DFT results

According to the study of adsorption in HSE06 (starting from r2SCAN+rVV10's structures), a (001)-oriented surface of YCuOSe in P4/nmm has an energy of adsorption of CO from the Heyd–Scuseria–Ernzerhof (HSE06) functional of -0.53 eV.
At the the study of adsorption in HSE06 (starting from r2SCAN's structures) level, a (100)-oriented surface of MoSBr in F-43m shows an energy of adsorption of CO from the Heyd–Scuseria–Ernzerhof (HSE06) functional of -1.12 eV.